DFT results

compound  symmetry  case  functional  remark  result
AlRu  No. 221  step (edge ∥ [011]) on the (100) surface (Al termination), unreconstructed, one layer high, from the vicinal (5 -1 1) surface with terraces 10.5 Å wide, third lowest-energy edge termination in PBEsol at midway chemical potentials, whose least coordinated atom is Al with 7 neighbours, with 1 fewer Al atom per period than the crystal and its terraces would have  RPBE on rescaled PBEsol geometries  the same calculation in r2SCAN+rVV10 missed its lab check  step formation energy per period at chemical potentials midway between the elemental limits 1938 meV; formation energy per unit length of step edge (chemical potentials centered between the pure-element bounds) 453.7 meV/Å; step formation energy per period in the Ru-rich limit (μ_Ru of pure Ru) 1308 meV; step formation energy per period in the Al-rich limit (μ_Al of pure Al) 2567 meV
[Au(C₂H₄O₂)(OH)(H₂O)₂]²⁺ dissolved in water  -  square planar, singlet, ligand bound by 1 carboxyl O, protonated at carboxyl O; ligand, in any protonation state: acetate  B3LYP-D4/C-PCM with no outer waters  -  d(O–H) of the most positively charged hydrogen 0.980 Å; E_ZPE 337.6 kJ mol⁻¹; coordination number of Au 4
HMe-amd adsorbed on Al/Rh-terminated RhAl(110)  -  HMe-amd: N,N'-dimethylacetamidine  optB88-vdW//rev-vdW-DF2  the same calculation in rev-vdW-DF2 missed its lab check  binding energy to the surface (negative if bound) -1.43 eV; ΔE_f (vs. CH₄(g), NH₃(g), H₂(g)) 3.06 eV
zinc-blende BN  -  Cu-for-B substitution, q = -2  HSE06  from a small supercell, whose images affect the defect strongly  onsite force constant Φ_ii of the copper atom along any direction 24.0 eV/Å²
the gas-phase dissociative electron attachment e⁻ + Ti(OtBu)2 → Ti(OtBu)⁻ + OtBu  -  -  ωB97M-V//ωB97X-D3(BJ)  not checked against measurements  thermodynamic energy threshold E_thr at 0 K 4.21 eV
clean Ru(0001) surface  -  band of the Ru-O stretch of O bonded to Mo and Ru (one mode per cell) at the reacting site after the step MoO2Cl2 → MoOCl2* + O*, lateral cell size 1.0 nm²  PBEsol  the product may have lower forms  average length of the stretching bonds 2.075 Å
beta-Mn-type Re₂Mo₃C  -  DFT-r2SCAN optimised crystal structure  LAK  -  product of bulk resistivity and electron mean free path, ρ₀λ, for constant mean free path 19.3 ×10⁻¹⁶ Ω m²
amorphous Al₂O₃ surface with OH at an areal density of 7.2 nm⁻²  -  surface Al atom (bonded to 3 O, and to 2 F of the adsorbate; 0.9 Å below the adsorbate-free surface's top heavy atom) beside reacted XeF2 (split into Xe (with no bond to the surface) and 2 × F (on Al)), surface coverage 0.90 nm⁻²  PBEsol ΔSCF on r2SCAN+rVV10 geometries  its lab check passed, but had no case like this; one small patch, and a learned potential made the glass; the surface is metastable, as it has a lower form; its calibration, in a metal, may not carry over; other products may be lower  Al 2p3/2 BE (vs. E_vac of the adsorbate-free surface, one-point calibration to experiment) 79.96 eV
Ru + Xe system (two neutral atoms in free space)  -  lowest potential curve found, separated-atom asymptote set to zero  scalar-relativistic r2SCAN  not checked against measurements  pair interaction energy at an interatomic distance of 0.35 Å 8923.2 eV; pair interaction energy at an interatomic distance of 0.4 Å 6163.6 eV; pair interaction energy at an interatomic distance of 0.45 Å 4455.4 eV; pair interaction energy at an interatomic distance of 0.5 Å 3313.9 eV; pair interaction energy at an interatomic distance of 0.6 Å 1891.6 eV; pair interaction energy at an interatomic distance of 0.7 Å 1094.7 eV
clean (100) surface of silicon with p(2×2) ordering of buckled dimers  -  Si atom (bonded to 3 H and N; one of 3 alike) of intact adsorbed trisilylamine, surface coverage 0.85 nm⁻²  HSE06 ΔSCF on r2SCAN+rVV10 geometries  not checked against measurements; at best metastable, as a reacted form is lower  chemical shift of the silicon 2p3/2 binding energy relative to silicon bound to 3 H and N in SiH₃(NSi₂H₆) vapour -0.45 eV
clean Co(0001) surface  -  surface Co atom (bonded to H and 9 Co, and to 2 B of the adsorbate; level with the adsorbate-free surface's top heavy atom) beside reacted B2H6 (split into B2H5 (on Co) and H (on Co)), surface coverage 1.19 nm⁻²  RPBE ΔSCF on r2SCAN+rVV10 geometries  its lab check passed, but had no case like this; other products may be lower; about the mean of a spin-split line  Co 2p3/2 CLS relative to the substrate component 0.09 eV
gas-phase reaction SiH3(CH2Ph) → SiH2 + toluene  -  -  ωB97M-V//PBE0-D3(BJ)  this method missed its lab check  ΔH‡ (298 K), one step 290.6 kJ mol⁻¹; one-step free-energy barrier, ΔG‡, at T = 298 K and p = 1 bar 288 kJ mol⁻¹; one-step free-energy barrier, ΔG‡, at T = 500 K and p = 1 bar 286 kJ mol⁻¹; one-step free-energy barrier, ΔG‡, at T = 700 K and p = 1 bar 285 kJ mol⁻¹
HI adsorbed on Co/Si-terminated CoSi2(110)  -  -  r2SCAN+rVV10//rev-vdW-DF2  the same calculation in rev-vdW-DF2 missed its lab check; some starts fell apart, so it may be short-lived  binding energy to the surface (negative if bound) -0.58 eV
GaInZnO₄  No. 160  H interstitial defect, ordered structure, +1 charge state  PBEsol  its small supercell probably lowers the symmetry; rough, as an atom is too loosely held to be harmonic  H–O stretching force constant for the nearest O atom 40.5 eV/Å²; radial force constant k_r between H and each of the 2nd to 3rd closest neighbouring O atoms -0.6 eV/Å²; stretching force constant between hydrogen and each of its 2 nearest zinc atoms 2.2 eV/Å²; H–Zn stretching force constant for the 3rd nearest Zn atom 2.0 eV/Å²; k_stretch(H–O) for the 4th nearest O -0.5 eV/Å²; H–In stretching force constant for the nearest In atom 1.7 eV/Å²
baddeleyite-type HfO₂  -  N interstitial defect, q = -1, 3-fold coordinated O site, host O–Hf bond lengths 2.04–2.14 Å  r2SCAN  such values missed their lab check, which had only other elements; the frozen core may make Hf's shifts 10 to 20% too large  Hf 4f BE shift vs. the defect-free crystal in the initial-state approximation (single atom 2.1 Å from the defect centre, 3rd highest in value of 3 environments at this distance) -0.41 eV; hafnium 4f initial-state chemical shift in binding energy, referenced to the perfect lattice, for the atom with the 2nd highest value among 3 distinct kinds lying 2.1 Å from the centre of the defect -0.30 eV; initial-state ΔE_B(Hf 4f), defective minus perfect crystal, for a single atom 2.1 Å from the defect centre (highest signed value of 3 site types there) -0.18 eV; initial-state Hf 4f core-level binding energy shift relative to the pristine crystal for an atom 3.1 Å from the defect center -0.12 eV
aqueous reaction HF + Si(OH)3(OSiF(OSi(OH)3)2) → Si(OH)4 + Si(OH)3(OSiF2(OSi(OH)3))  -  1 molar in pure water, molecules treated as undissociated, explicit solvent omitted  ωB97M-V/SMD//B3LYP-D4  checked against only a few measurements; the continuum hydrates HF too weakly  ΔG of reaction (25 °C) -15.2 kJ mol⁻¹; reaction electronic energy 5.0 kJ mol⁻¹